Calculated properties

Calculations on NaBaSc(BO3)2 (R-3) with r2SCAN meta-GGA yield a mean Bader charge on sodium atoms of 0.89 e, a mean Bader charge on barium atoms of 1.62 e, a mean Bader charge on scandium atoms of 2.16 e, a mean Bader charge on boron atoms of 2.40 e and a mean Bader charge on oxygen atoms of -1.58 e. Calculations on Y$_2$BaO$_2$ (I4/mmm) with r²SCAN+rVV10 yield a mean Bader charge on barium atoms of 0.70 e, a mean Bader charge on yttrium atoms of 1.16 e and a mean Bader charge on oxygen atoms of -1.51 e. Calculations on In$_3$GdS$_6$ (P2$_1$/m) with r2SCAN meta-GGA yield a mean Bader charge on gadolinium atoms of 1.93 e, a mean Bader charge on indium atoms of 1.45 e and a mean Bader charge on sulfur atoms of -1.05 e. Calculations on zirconium digermanide (Cmcm) with r2SCAN meta-GGA yield a mean Bader charge on zirconium atoms of 1.47 e and a mean Bader charge on germanium atoms of -0.74 e. With r2SCAN meta-GGA, we obtain for potassium aluminium tetrafluoride (P4/mbm) a mean Bader charge on potassium atoms of 0.91 e, a mean Bader charge on aluminum atoms of 2.65 e and a mean Bader charge on fluorine atoms of -0.89 e. With r2SCAN meta-GGA, we obtain for Al$_7$Ni$_5$Sc (Imm2) a mean Bader charge on scandium atoms of 1.52 e, a mean Bader charge on nickel atoms of -2.08 e and a mean Bader charge on aluminum atoms of 1.27 e. With r2SCAN meta-GGA, we obtain for NiTa$_4$B (P4/mcc) a mean Bader charge on tantalum atoms of 0.68 e, a mean Bader charge on nickel atoms of -1.20 e and a mean Bader charge on boron atoms of -1.53 e. Calculations on SnPd$_2$Y$_5$ (I4/mcm) with r2SCAN meta-GGA yield a mean Bader charge on yttrium atoms of 1.41 e, a mean Bader charge on palladium atoms of -2.18 e and a mean Bader charge on tin atoms of -2.46 e. With r²SCAN+rVV10, we obtain for C15H15MnN5O4 (P-1) a mean Bader charge on manganese atoms of 1.54 e, a mean Bader charge on carbon atoms of 0.41 e, a mean Bader charge on oxygen atoms of -1.29 e, a mean Bader charge on nitrogen atoms of -0.93 e and a mean Bader charge on hydrogen atoms of 0.14 e. Calculations on MnMgRbBr$_5$ (C2/c) with r²SCAN+U+rVV10 yield a mean Bader charge on rubidium atoms of 0.86 e, a mean Bader charge on magnesium atoms of 1.72 e, a mean Bader charge on manganese atoms of 1.32 e and a mean Bader charge on bromine atoms of -0.78 e. With r2SCAN meta-GGA, we obtain for Ta$_7$Bi$_9$Sr$_3$SiO$_{36}$ (P1) a mean Bader charge on strontium atoms of 1.63 e, a mean Bader charge on bismuth atoms of 1.98 e, a mean Bader charge on tantalum atoms of 3.00 e, a mean Bader charge on silicon atoms of 3.29 e and a mean Bader charge on oxygen atoms of -1.31 e. Calculations on C14H8AsF8N3S (C2/c) with r²SCAN+rVV10 yield a mean Bader charge on carbon atoms of 0.24 e, a mean Bader charge on hydrogen atoms of 0.12 e, a mean Bader charge on arsenic atoms of 3.26 e, a mean Bader charge on nitrogen atoms of -1.33 e, a mean Bader charge on sulfur atoms of 2.01 e and a mean Bader charge on fluorine atoms of -0.70 e. Calculations on Au4In2Sn (R-3m) with r2SCAN meta-GGA yield a mean Bader charge on gold atoms of -0.60 e, a mean Bader charge on indium atoms of 0.81 e and a mean Bader charge on tin atoms of 0.79 e. With r²SCAN+rVV10, we obtain for GdRb$_3$Br$_6$ (C2) a mean Bader charge on rubidium atoms of 0.85 e, a mean Bader charge on gadolinium atoms of 2.02 e and a mean Bader charge on bromine atoms of -0.76 e. With r2SCAN meta-GGA, we obtain for SnIn$_2$Ag$_2$S$_6$ (C2/m) a mean Bader charge on silver atoms of 0.51 e, a mean Bader charge on indium atoms of 1.42 e, a mean Bader charge on tin atoms of 1.67 e and a mean Bader charge on sulfur atoms of -0.92 e. With r2SCAN meta-GGA, we obtain for AgPt$_8$Sr$_3$ (R3m) a mean Bader charge on strontium atoms of 1.39 e, a mean Bader charge on platinum atoms of -0.55 e and a mean Bader charge on silver atoms of 0.21 e. With r²SCAN+rVV10, we obtain for C$_{14}$H$_{18}$CdO$_{12}$S$_2$ (P$\bar{1}$) a mean Bader charge on cadmium atoms of 1.43 e, a mean Bader charge on hydrogen atoms of 0.40 e, a mean Bader charge on carbon atoms of 0.20 e, a mean Bader charge on oxygen atoms of -1.28 e and a mean Bader charge on sulfur atoms of 2.00 e. With r2SCAN meta-GGA, we obtain for 4M-yttrium selenide fluoride a mean Bader charge on yttrium atoms of 2.16 e, a mean Bader charge on selenium atoms of -1.33 e and a mean Bader charge on fluorine atoms of -0.83 e. With r2SCAN meta-GGA, we obtain for In$_2$AgLa$_2$ (C2/m) a mean Bader charge on lanthanum atoms of 1.37 e, a mean Bader charge on silver atoms of -0.88 e and a mean Bader charge on indium atoms of -0.93 e. Calculations on Mn$_4$Nb$_3$Hf (P4/mmm) with r2SCAN meta-GGA yield a mean Bader charge on hafnium atoms of 1.21 e, a mean Bader charge on niobium atoms of 0.68 e and a mean Bader charge on manganese atoms of -0.81 e. With r2SCAN meta-GGA, we obtain for Pt$_3$Co$_2$La$_8$ (C2/m) a mean Bader charge on lanthanum atoms of 1.05 e, a mean Bader charge on cobalt atoms of -1.56 e and a mean Bader charge on platinum atoms of -1.75 e. Calculations on TaVPdAu (P4mm) with r2SCAN meta-GGA yield a mean Bader charge on tantalum atoms of 0.81 e, a mean Bader charge on vanadium atoms of 0.80 e, a mean Bader charge on palladium atoms of -0.72 e and a mean Bader charge on gold atoms of -0.89 e. Calculations on Sr$_2$LiGe$_3$ (Pnnm) with r2SCAN meta-GGA yield a mean Bader charge on lithium atoms of 0.86 e, a mean Bader charge on strontium atoms of 1.35 e and a mean Bader charge on germanium atoms of -1.19 e. With r²SCAN+rVV10, we obtain for C8H12O5 (P-1) a mean Bader charge on carbon atoms of 0.43 e, a mean Bader charge on hydrogen atoms of 0.11 e and a mean Bader charge on oxygen atoms of -0.95 e.